Simulation summary

At the r²SCAN+rVV10 level, a free-standing (011) film of 8 cation layers cut from monoclinic (P21/c) Hf0.5Zr0.5O2 (Hf and Zr in alternate planes, with 1 × (O replaced by 2 Cl) on each face per 38 Å² cell) (remark: not checked against measurements) shows a cation sublattice layer spacing L7–L8 (L1 at the face with the higher vacuum level E_vac) of 1.473 Å.